Simulation summary

compound; symmetry; system; method; remark; result
B(NH2)2⁻ + NH2 channel of dissociative attachment to B(NH2)3 in the gas phase; -; -; PBE0-D3(BJ)//ωB97X-D3(BJ); not checked against measurements; 0 K thermochemical threshold energy 5.29 eV
reaction between surface-bound AlCl and H that leaves Al and HCl adsorbed on the (111) plane of rhodium; -; -; harmonic transition-state theory on optB88-vdW//rev-vdW-DF2; the same calculation in rev-vdW-DF2 missed its lab check on barriers; "log₁₀(k_1/s⁻¹), forward step, per site with θ = 1 for each adsorbed reactant, T = 200 °C -7.7; log₁₀(k_1/s⁻¹), forward step, per site with θ = 1 for each adsorbed reactant, T = 300 °C -3.9; log₁₀(k_1/s⁻¹), forward step, per site with θ = 1 for each adsorbed reactant, T = 400 °C -1.2; log10 of the reverse reaction rate per site in s⁻¹ at unit coverages and 300 °C 12.8"
gas-phase reaction ZnMe2 + HF → ZnMeF + CH4; -; -; ωB97M-V//PBE0-D3(BJ); "not checked against measurements; the barrier from the reactants' complex may be much higher"; "Δ‡H (one step, 298 K, from separated reactants) 35.5 kJ/mol; ΔG‡ (298 K, 1 bar), one step, relative to separated reactants 71 kJ/mol; ΔG‡ (500 K, 1 bar), one step, relative to separated reactants 97 kJ/mol; ΔG‡ (700 K, 1 bar), one step, relative to separated reactants 122 kJ/mol"
hexagonal WC; P-6m2, No. 187; freestanding 0.73-nm-thick (11-20)-oriented thin film, 5 atomic layers; PBEsol + non-self-consistent spin-orbit coupling on rescaled r2SCAN geometries; functionals differ widely on its moments; density of states at the Fermi level 0.453 states/(eV atom)
strontium replacing hafnium paired with a vacancy of oxygen at the 180-degree domain wall on (010) in polar orthorhombic (Pca21) Hf0.5Zr0.5O2; -; with the tetragonal pattern reversed and the polar layers in register, which is locally Pbca, cations ordered in planes that alternate along c, charge 0, defect at (0, 0, 0) and (0.25, -0.25, 0.25) of the non-polar parent's cell, 3-fold O site, one defect per 53 Å² of wall, wall moving with oxygen crossing the cation plane; PBEsol on r2SCAN+rVV10 geometries; not checked against measurements; "E_b (wall step through the defect, easier direction) 0.778 eV; activation energy for the domain wall to step through the defect (harder direction) 0.960 eV; overall barrier to wall passage through the defect, lower-barrier direction 0.848 eV; overall activation energy for the domain wall to cross the defect, harder direction 0.960 eV; domain-wall motion barrier without the defect, for the same wall area 0.729 eV"
CH2OH(a) → CHOH(a) + H(a) on the Si-terminated (110) face of Mo3Si; -; -; harmonic transition-state theory on optB88-vdW//rev-vdW-DF2; the same calculation in rev-vdW-DF2 missed its lab check on barriers; "log10 of the rate constant of the forward reaction in s⁻¹ at 200 °C 3.9; log10 of the rate constant of the forward reaction in s⁻¹ at 300 °C 5.5; log10 of the rate constant of the forward reaction in s⁻¹ at 400 °C 6.7; log10 of the reverse reaction rate per site in s⁻¹ at unit coverages and 300 °C 10.3"
C15 Pd2Ca; Fd-3m, No. 227; r2SCAN structure; PBEsol + Boltzmann transport with a constant mean free path; the same calculation in r2SCAN missed its lab check; ordinary R_H at 295 K (low-field limit, negative if electron-like) -0.318 ×10⁻¹⁰ m³/C
thermal ALD of Al3Ta on Al-terminated Al3Ta(110) using Ta((CH3)3CN)(N(CH3)2)3 followed by Al(C2H5)3; -; doses: 10 Pa for 2 s then 100 Pa for 10 s, with 5 s purges; a mean-field microkinetic model on r2SCAN+rVV10//rev-vdW-DF2 (worse than guessing on published processes); "this model missed its lab check; growth from the precursor alone may be false; the model has no sink for the precursor's carbon, so any that stays limits growth; no growth of Al3Ta, with solid AlN favoured; that may be false, as this functional puts deposition too far uphill; the co-reactant alone keeps depositing its own metal"; "net growth per cycle (GPC) of Al at 200 °C 0.00 atoms/nm²; net growth per cycle (GPC) of Ta at 200 °C 0.00 atoms/nm²"